Simulation summary

Task: estimate the DFT-HSE06 result for interstitial Si in diamond cubic Si (Fd-3m) (charge +1, spin 1/2, about C3v symmetry, nucleus: Si with 5 Si at 2.35 to 2.52 Å, 2.52 Å from the atom with the most spin, mean of 3 alike) (remark: this charge is never the stable one; the isotropic part lacks core polarization).
Answer: isotropic ²⁹Si hyperfine coupling a -3.35 MHz and axial ²⁹Si hyperfine coupling b (A∥ = a + 2b) -0.65 MHz

Q: What does DFT-PBEsol give for wurtzite AlN with Ca on 16.7% of the cation sites and Ti on 16.7% of the cation sites ((0001) film at +3% biaxial strain, one quasi-random Al32Ca8Ti8N48 cell) (remark: not checked against measurements)?
A: The longitudinal sound speed along c at open circuit is 8.02 km/s.